CsK3In6 in I4mm | r2SCANh+SOC (remark: doubtful: it includes the strain energy of another functional's geometry) | ΔH_mix relative to Cs2In3 (I4/mmm) and K2In3 (I4/mmm): 2.151 meV atom⁻¹